Simulation summary

| Crystal | Symmetry | System | Functional | Result |
|---|---|---|---|---|
| ordered Sn0.25Ge0.25Si0.5 | I-42d | - | r²SCAN | shear modulus 51 GPa; Young's modulus 125 GPa |
| orthorhombic InS | - | - | HSEsol | magnetic moment 0.00 μB/atom |
| AlNaF4 (010) | Cmcm | - | r²SCAN+rVV10 | surface energy 0.40 J/m2 |
| As2Te2Se | R-3m | - | rev-vdW-DF2 | density 6.03 g/cm³; energy above competing phases -15 meV/atom |
| BiO2 | C2/c | - | r²SCAN+rVV10 | density 9.54 g/cm³; energy above competing phases -13 meV/atom; cohesive energy 3.92 eV/atom |
| CuAu2TaTe4 | P-42m | temperature: 300 | Boltzmann equation in PET-MAD, on a structure that the potential relaxed and DFT didn't | share of the lattice thermal conductivity that is tunnelling between modes at 300 K by the Boltzmann equation in a learned potential 2.00 %; share of the heat-carrying phonons' scattering that is by four-phonon collisions at 300 K by the Boltzmann equation in a learned potential 21.5 %; free path beyond which half of the heat is carried at 300 K by the Boltzmann equation in a learned potential 159.4 nm; lattice thermal conductivity along a at 300 K by the Boltzmann equation in a learned potential 2.06 W/(m K); lattice thermal conductivity along b at 300 K by the Boltzmann equation in a learned potential 2.06 W/(m K); lattice thermal conductivity along c at 300 K by the Boltzmann equation in a learned potential 2.01 W/(m K) |
| Zn3Fe (10-10) | P63/mmc | - | r²SCAN | work function 4.46 eV |
| Ti2PdBa6O11 | Immm | - | r²SCAN | magnetic moment 0.00 μB/atom |